First-principles data

Formula & Symmetry & Case & Functional & Remark & Result \\
\hline
3C-SiC & F-43m, cubic & F interstitial defect, charge state +1, free-carrier scattering neglected, defect concentration 1 × 10²⁰ cm⁻³ & r²SCAN + T-matrix and Boltzmann transport & this method missed its lab check on dopants that give free carriers; the defect's scattering is probably a little low; may not be converged in the phonon mesh; rough, as an atom is too loosely held to be harmonic & LTC at room temperature with the defect modelled as massless and altering only the interatomic force constants 321 W m-1 K-1 \\
single ruthenium adatom on Co(0001) whose surface layer is a quarter Ta & - & - & RPBE & not checked against measurements; the added element's arrangement is assumed & ΔE_hop, easy direction 0.485 eV; exchange diffusion barrier with a surface atom 0.995 eV \\
electron-attachment-induced cleavage of vapor-phase YH2 into neutral YH and the atomic hydrogen anion & - & - & PBE0-D3(BJ)//ωB97X-D3(BJ) & not checked against measurements & thermochemical onset at 0 K 2.13 eV \\
amorphous SiO2 surface with Si-CH3 species at an areal density of 4.1 nm⁻² & - & F atom (bonded to Si of the surface) of reacted BF3 (split into CH3BF2 (with CH3 from the slab, with no bond to the surface) and F (on Si)), adsorbate coverage of 0.69 per nm² & HSE06 ΔSCF on r²SCAN+rVV10 geometries & its lab check passed, but had no case like this; one small patch, and a learned potential made the glass; other products may be lower & F 1s binding energy (referenced to the vacuum level of the adsorbate-free surface, calibrated to one measured line) 691.61 eV \\
GeH4/β-Si3N4(0001) with 6.0 NH2 and 6.0 NH per nm² & - & not dissociated, surface concentration 0.67E14 cm-2 & r²SCAN+rVV10 & - & surface deformation energy 0.01 eV; deformation energy of the adsorbate 0.00 eV; adsorbate-surface interaction energy relative to the deformed fragments -0.24 eV; nonlocal dispersion contribution to the adsorption energy -0.15 eV; change in zero-point energy upon adsorption 0.03 eV; highest harmonic ν̃ of the adsorbate 2198 cm-1 \\
clean Ge(100)-p(2×2) with buckled dimers & - & Hf atom (in C6H18HfN3; bonded to 3 N, and to 2 Ge of the surface) of the adsorbed product of the step Hf(NMe2)4 → Hf(NMe2)3* + NMe2*, adsorbate coverage of 0.78 per nm² & r²SCAN ΔSCF on r²SCAN+rVV10 geometries & not checked against measurements; the product may have lower forms; less sure, as electrons probably drifted into a level that the hole pulls down; less sure for a transition metal in a compound & Hf 4f7/2 core-level binding energy shift relative to hafnium bonded to 4 nitrogen atoms in gas-phase tetrakis(dimethylamido)hafnium 0.51 eV; final-state (screening) part of the Hf 4f7/2 shift (relative to Hf bonded to 4 N in gaseous Hf(NMe2)4) -1.96 eV \\
Al3Sc & Pm-3m, cubic & N interstitial defect & LAK + defect scattering theory & not checked against measurements & dρ_0/dc (c → 0) 17.5 μΩ cm per at.% \\
YAG (Y3Al5O12) & - & Ti interstitial defect & DD-RSH-CAM & a lower state may be missing; less sure for a partly filled d or f shell; the host's gap may be too wide; this method missed its lab check & (4+/3+) defect level above the top of the valence band 3.56 eV; (4+/3+) defect level below the bottom of the conduction band 4.53 eV; (3+/2+) defect level above the top of the valence band 5.32 eV; (3+/2+) defect level below the bottom of the conduction band 2.77 eV; (2+/0) defect level above the top of the valence band 7.10 eV; (2+/0) defect level below the bottom of the conduction band 0.99 eV \\
amorphous InGaZnO4 of low density (4.75 g/cm³) & - & In atom (with a share of the trapped electrons; neighbours O at 2.10, 2.14, 2.33 and 2.48 Å; nearest metal Zn at 2.66 Å; 2.98 Å from the defect) at interstitial H (charge -1; as a hydroxyl; nearest metals Zn at 2.5 Å, In at 2.6 Å, Zn at 2.6 Å, In at 3.0 Å and Zn at 3.0 Å) & r2SCAN & such values missed their lab check, which had only other elements; a learned potential made the glass; it may ionize in a larger cell; metals trap two of the electrons, and in HSE06 such forms are almost never as stable as charge +1 & ¹¹⁵In C_Q -323 MHz; EFG asymmetry parameter η 0.62 \\
amorphous organosilicate dielectric (SiCOH) with a CH2 bridge fraction of 0.25 (model composition Si32C16O48H32) & - & one NH3 molecule, at the bottleneck of one simulation cell, centered 1.92 Å from the nearest atom of the unperturbed glass, shortest guest–host contact H···H 1.93 Å & r²SCAN+rVV10 & the glass is a bond-switching model; a lower path may be missing; the top is approximate, as no saddle converged & distance covered in the barrier-crossing hop 2.3 Å; maximum net displacement of a glass atom in the jump over the barrier 1.7 Å; migration energy Em for that individual jump from its shallower side, computed with coarser settings 0.09 eV; Em of that single hop from its lower-energy site (coarser settings) 0.66 eV \\
amorphous indium gallium zinc oxide with an atomic ratio of In:Ga:Zn = 1:1:2 & - & Zn atom (neighbours O at 1.94, 1.98 and 2.12 Å; H at 1.66 Å; nearest metal Zn at 2.89 Å; 1.66 Å from the defect) at an O vacancy holding one H (charge +1; as H on metal; the missing O was bonded to 1 Ga and 2 Zn; nearest metals Zn at 1.7 Å, Zn at 1.8 Å, Ga at 2.6 Å, Zn at 3.1 Å and Ga at 3.2 Å) & HSE06 ΔSCF on r²SCAN geometries & not checked against measurements; a learned potential made the glass; without the cell's charged background, about 0.2 eV higher per unit of positive charge & Zn 2p chemical shift in binding energy, referenced to the average of all Zn sites in the defect-free film 0.17 eV \\
(110)-oriented 180° domain wall in tetragonal BaTiO3 & - & biaxially strained by -0.5% in the plane perpendicular to the polarization & r2SCAN & not checked against measurements; the domains themselves are metastable; the step's two ends differ & domain-wall sideways-motion barrier per unit area (entire wall advancing one step) 41.4 mJ/m² \\
amorphous indium gallium zinc oxide with an atomic ratio of In:Ga:Zn = 5:1:3 & - & O atom (bonded to 3 In and 1 Zn; to 3 In without the defect; 2.52 Å from the defect) at an O vacancy (charge +2; the missing O was bonded to 3 In and 1 Zn; nearest metals Zn at 2.1 Å, In at 2.5 Å, In at 2.8 Å, In at 2.9 Å and Zn at 3.2 Å) & r2SCAN & such values missed their lab check; a learned potential made the glass; includes a lasting rearrangement of the glass & nuclear quadrupole coupling constant C_Q of ¹⁷O 3.32 MHz; EFG asymmetry parameter η 0.74 \\
bare Mo(110) surface versus an amorphous Si3N4 surface with 4.3 NH2 per nm² and 4.3 NH per nm² & - & initial uptake of bis(ethylbenzene)molybdenum after the inhibitor butanal (100 Pa; a layer with a one-molecule gap in each cell wherever it stays), P_prec = 10 Pa & transition-state theory on r²SCAN+rVV10 (no better than guessing on published processes) & this method missed its lab check on sticking probabilities; first steps on ideal surfaces, not a film's selectivity; one patch of a glass that a learned potential made; the slab has a lower form; this approach missed its lab check on selectivity; uptake on Mo(110) may be too high; uptake on Si3N4 is rough & orders of magnitude by which uptake on Mo(110) is faster than on Si3N4 at 150 °C 0.2; orders of magnitude by which uptake on Mo(110) is faster than on Si3N4 at 250 °C 0.3; orders of magnitude by which uptake on Mo(110) is faster than on Si3N4 at 350 °C 0.4 \\
β-Ga2O3 & - & Si incorporated on the Ga sublattice adjacent to a H interstitial defect, charge 0, at a 4-fold site of Ga, C1 symmetry, local vibrational mode: the 3rd highest of 5, a bend or wag of H across its bonds to Si and Ga & HSE06 at r²SCAN's lattice & - & harmonic frequency ω 1190 cm-1 \\
dissociation of adsorbed SiCH3 into adsorbed CH3 and an adsorbed Si atom on Si-terminated TaSi2(10-12) & - & - & RPBE//rev-vdW-DF2 & not checked against measurements & reaction energy with each species adsorbed separately 0.36 eV \\
the gas-phase reaction Al(CH3CH(CH2)CH3)2Cl → AlH(CH3CH(CH2)CH3)Cl + CH3C(CH2)CH3 & - & - & transition-state theory on ωB97M(2)//PBE0-D3(BJ) with Lindemann falloff & the same calculation in ωB97M-V missed its lab check on main-group rates & log10(k/s⁻¹) at 300 °C and 100 Pa N2 2.0 \\
wurtzite GaN & - & Ti incorporated on the Ga sublattice, charge 0, spin 1/2, about Cs symmetry, nucleus: Ga with 4 N at 1.93 to 1.95 Å, 3.23 Å from the atom with the most spin, mean of 2 alike & HSE06 & the isotropic part lacks core polarization & ⁶⁹Ga isotropic hyperfine coupling 60.6 MHz; ⁶⁹Ga anisotropic hyperfine parameter b (A∥ = a + 2b) 2.30 MHz \\
gaseous n-C3F7OCF=CF2 & - & name: perfluoro(propyl vinyl ether) & binary-encounter-Bethe (BEB) theory on Hartree-Fock orbitals with an ωB97M-V threshold & not checked against measurements & 100 eV total electron ionisation (EI) cross-section 16.3 Å²; 200 eV total electron ionisation (EI) cross-section 15.6 Å²; 500 eV total electron ionisation (EI) cross-section 10.6 Å²; 1000 eV total electron ionisation (EI) cross-section 6.81 Å² \\
gas-phase reaction Mo((CH3)3CN)2(N(CH3)2)2 → Mo((CH3)3CN)2(CH3NCH2) + HN(CH3)2 & - & - & ωB97M(2)//PBE0-D3(BJ) & the same calculation in ωB97M-V missed its lab check on main-group barriers; the saddle lies below the separated products & activation enthalpy ΔH‡ at 298 K, one step 166.6 kJ/mol \\
reaction Ni(CH2CHCH2)(Cp)* → Ni(CH2CHCH2)* + (Cp)* on Al/Ni-terminated NiAl(110) precovered with 12.8 Al per nm² & - & in-plane cell area 0.94 nm² & harmonic transition-state theory on r²SCAN+rVV10//rev-vdW-DF2 & the same calculation in rev-vdW-DF2 missed its lab check on clean surfaces' barriers; DFT didn't follow the whole path & log10 k_fwd (s⁻¹) at 200 °C 7.9; log10 k_fwd (s⁻¹) at 300 °C 8.8; log10 k_fwd (s⁻¹) at 400 °C 9.5; base-10 logarithm of the reactive sticking coefficient at 300 °C -2.1 \\
CHCHCH* + O* → CHCHC* + OH* on Rh(211) & - & - & optB88-vdW//rev-vdW-DF2 & the same calculation in rev-vdW-DF2 missed its lab check & activation barrier from reactants adsorbed at infinite separation 1.13 eV \\
gas-phase dissociative electron attachment e⁻ + HfCl3(OPh) → HfCl2(OPh) + Cl⁻ & - & - & r²SCAN-D4//ωB97X-D3(BJ) & not checked against measurements & thermochemical onset at 0 K 1.71 eV \\
reaction GaBr2(g) + e⁻ → GaBr⁺(g) + Br⁻(g) + e⁻ & - & - & CCSD(T)//ωB97X-D3(BJ) & not checked against measurements & thermochemical onset at 0 K 7.84 eV \\
amorphous indium gallium zinc oxide with an atomic ratio of In:Ga:Zn = 1:2:1 & - & O atom (bonded to 1 In, 1 Ga and 1 Zn; to 1 In, 2 Ga and 1 Zn without the defect; 2.09 Å from the defect) at interstitial H (charge +1; as a hydroxyl; nearest metals Zn at 2.4 Å, In at 2.6 Å, In at 2.6 Å, Ga at 2.9 Å and Ga at 3.0 Å) & LAK on r²SCAN geometries & such values missed their lab check; a learned potential made the glass & nuclear quadrupole coupling constant C_Q of ¹⁷O 4.19 MHz \\
AlB2-type NbB2 & P6/mmm & (10-10) top surface, current along [-12-10], single crystal with fully diffuse surfaces & r²SCAN + a Boltzmann size-effect model & not checked against measurements; its bulk resistivity comes from a calculation that missed its lab check & ρ_film (5 nm, 295 K) 15.4 μΩ cm; ρ_film (10 nm, 295 K) 12.7 μΩ cm; ρ_film (20 nm, 295 K) 11.2 μΩ cm \\
reaction PbF4(g) + e⁻ → PbF3⁺(g) + F⁻(g) + e⁻ & - & - & ωB97M-V//ωB97X-D3(BJ) & not checked against measurements & thermochemical onset at 0 K 10.60 eV \\
electron-attachment-induced cleavage of vapor-phase MoO2ClBr into neutral MoO2Cl and the atomic bromine anion & - & - & CCSD(T)//ωB97X-D3(BJ) & not checked against measurements; some of this molecule's thresholds have a large triples correction & thermochemical onset at 0 K 0.31 eV \\
a-SiO2 (1 OH per 6 Si, Si36O75H6 supercell) & - & reaction Si-O + HCl → Si-Cl + H-O of one molecule with one Si-O bond, single reaction site picked for a low TS: breaking bond 1.64 Å, first shell of attacked Si 4 O, first shell of leaving O 2 Si, angle at leaving atom 125° & r²SCAN+rVV10 & this method missed its lab check on reaction energies; the glass is a bond-switching model & ΔEr with respect to the isolated gas molecule and the empty glass host (exothermic if < 0) 0.16 eV \\
LaNi2Si & R-3m, rhombohedral & - & r2SCAN & not checked against measurements & ballistic conductance per unit area across the (0001) plane 0.366 ×10¹⁵ S/m²; ballistic conductance per unit area across the (10-10) plane 0.737 ×10¹⁵ S/m²; ballistic conductance per unit area across the (11-20) plane 0.719 ×10¹⁵ S/m²; ballistic conductance per unit area across the (10-11) plane 0.736 ×10¹⁵ S/m²; orientation-averaged ballistic conductance per unit area 0.637 ×10¹⁵ S/m² \\
first transition state in the aqueous cleavage of the Hf-N bond of Hf(OH)3-NHHf(OH)3 (a cluster model of the oxidised surface of a nitride of Hf) by H2O2 (keeping its O-O bond) & - & 3 further explicit waters, etchant at 1 mol/L, a path on which the metal first binds the new group; at this point: Hf-O forms and H transfer & B3LYP-D4/C-PCM & - & distance between the central Hf and the leaving N 2.251 Å; absolute value of the imaginary frequency 120 cm-1; bond-forming Hf–O distance 3.238 Å; ∠(forming bond, bond to LG) 69 degrees \\
first transition state in the aqueous cleavage of the Si-N bond of Si(NH2)2F-NHSiH3 (a cluster model of silicon nitride) by F⁻ with NH4⁺ & - & 3 further explicit waters, etchant at 1 mol/L, its parts already together, associative path; at this point: Si-F forms & ωB97M-V/SMD//B3LYP-D4 & - & Si–N(leaving group) Wiberg bond index 0.76; q_IAO(central Si) 1.84 e; q_IAO(leaving N) -1.20 e; forming-bond Si–F Wiberg index 0.12 \\